Computed values

1. KRbTeSe [P3m1]: r2SCAN+D3(BJ) (remark: doubtful: it includes the strain energy of another functional's geometry) formation energy -1.04 eV/atom
2. Sr2AlAu intermetallic [#38]: DFT (r2SCAN) formation energy -0.52 eV/atom
3. cesium indium chloride (CsInCl3) [#225]: SevenNet-0 (machine-learned potential) formation energy -1.55 eV/atom
4. Tl3In2Cl2Br3 [Cm]: optB88-vdW formation energy -1.12 eV/atom
5. titanium molybdenum silicide (TiMoSi2) [#25]: MS1 formation energy -0.29 eV/atom
6. titanium indium oxide (Ti3InO) [#65]: r2SCAN+D3(BJ) formation energy -1.25 eV/atom
7. RuCu2Al intermetallic [#216]: TPSS formation energy -0.15 eV/atom
8. TaAlRu3 intermetallic [#63]: PET-MAD-S 1.6 (machine-learned potential) formation energy -0.51 eV/atom
9. In2GaN2As [#156]: rev-vdW-DF2 formation energy -0.06 eV/atom
10. Sr2CuGe [Amm2]: DFT (r2SCAN) formation energy -0.38 eV/atom
11. Cu2HgSiSe2Te2 [#42]: PET-MAD-S 1.6 (machine-learned potential) formation energy -0.24 eV/atom
12. bismuth indium oxide (BiInO3) [#8]: DFT (LDA) formation energy -1.45 eV/atom